DFT results

crystal & space group & method & remark & transverse sound velocity vt of the polycrystalline aggregate [km s⁻¹] \\
\hline
BaLiSi & P6₃/mmc, No. 194 & PBEsol & doubtful & 1.356 \\